HISS run on Ru4ScSn3 (I4/mmm, tetragonal) (remark: doubtful) finished: DOS within ~0.4 eV of E_F = 0.156 states/eV per atom
r²SCAN+rVV10 run on Sc2Ni5Cu5 (Pmmm), neutral Sc interstitial, 24-atom cell finished: DOS within ~0.4 eV of E_F = 0.650 states/eV per atom
MVS run on CSeTa2Te (P3m1, trigonal), N dopant on a C site, site fraction 1/7 finished: DOS within ~0.4 eV of E_F = 0.231 states/eV per atom
OFR2 run on Ca2CuP3Pt7 (I-4m2, tetragonal), neutral Cu self-interstitial, 26-atom simulation cell finished: DOS within ~0.4 eV of E_F = 0.418 states/eV per atom
r2SCAN run on TaRuPt2 (P4/mmm), neutral Pt-on-Ru antisite, 32-atom cell finished: DOS within ~0.4 eV of E_F = 0.460 states/eV per atom
PBEsol run on TiAu2 (I4/mmm), Pt substituting for Ti, 1 in 9 finished: DOS within ~0.4 eV of E_F = 0.706 states/eV per atom, degree of spin polarisation around E_F = 7.34 %, net magnetic moment of the simulation cell (spin only) = 1.302 μB, largest local magnetic moment (spin contribution) = 0.230 μB
r2SCAN run on Se3TeTiZr (P3m1, trigonal), Nb dopant on a Ti site, site fraction 1/4 finished: DOS within ~0.4 eV of E_F = 0.353 states/eV per atom
LDA (VWN) run on N5Nb4Ta (Cm, monoclinic) finished: DOS within ~0.4 eV of E_F = 0.154 states/eV per atom
r2SCAN run on AgIn5 (I4/mcm, tetragonal) finished: DOS within ~0.4 eV of E_F = 0.376 states/eV per atom
BEEF-vdW run on C2GePTi4 (P-6m2, hexagonal), neutral Ti-site vacancy (site 2 of 2), 32-atom simulation cell finished: DOS within ~0.4 eV of E_F = 0.453 states/eV per atom
HSE06 run on RbSe8Ti5 (C2/m, monoclinic), neutral Ti self-interstitial, 28-atom simulation cell finished: DOS within ~0.4 eV of E_F = 0.443 states/eV per atom
r2SCAN run on pyrochlore O7V2Y2 finished: DOS within ~0.4 eV of E_F = 0.229 states/eV per atom, degree of spin polarisation around E_F = 99.96 %, largest local magnetic moment (spin contribution) = 0.898 μB
r2SCAN run on IrZn15 (P-6m2, hexagonal), Ag dopant on a Zn site (site 1 of 5), site fraction 1/45 finished: DOS within ~0.4 eV of E_F = 0.226 states/eV per atom
r²SCAN+rVV10 run on HfMoNiTi (F-43m, cubic), neutral Hf-site vacancy, 32-atom simulation cell finished: DOS within ~0.4 eV of E_F = 0.735 states/eV per atom
LDA run on Bi2RuZr6 (P31m, trigonal), Ta dopant on a Zr site (13-fold site), site fraction 1/18 finished: DOS within ~0.4 eV of E_F = 0.921 states/eV per atom
r²SCAN+D3(BJ)-ATM+SOC run on Ta2W4CN5 (P3m1) finished: DOS within ~0.4 eV of E_F = 0.327 states/eV per atom